At the r2SCAN+D3(BJ) level, P-site Se (SeP) (site 2 of 6) in monoclinic ordered W0.25Mo0.75P1.5As0.5 (Cm, no. 8) (1 in 18) shows a DOS near E_F (about ±0.4 eV) of 0.168 states/eV per atom.